Na2AgI3 (space group Immm) by HSE06 hybrid DFT => calculated bandgap energy 3.33 eV
AuAsO2 (space group P21/m), (001)-plane biaxial strain: +1.6% by DFT (PBEsol) (remark: doubtful) => total (electronic + ionic) dielectric constant 47.8
HfZr2TiO8 (space group Pm) by MACE-MPA-0 (machine-learned potential) => volume 20.5 A^3/atom
WMo2Si6 (space group C222) by HSE06 hybrid DFT => calculated direct band gap 1.095 eV
NbVO5 (space group P4/nmm), at a pressure of 6 GPa by HSE06 hybrid DFT => (V − V0)/V0 -6.009 %
AlPS4 (space group I-4), (001)-plane biaxial strain: -1% by r2SCAN meta-GGA => out-of-plane strain normal to (001) 1.087 %
LuScAs2O8 (space group I-4m2) by optB88-vdW => volume 12.4 A^3/atom
RbTaF6 (space group Fm-3m) by r2SCAN meta-GGA (remark: without LO-TO splitting) => top zone-centre optical mode 693 cm^-1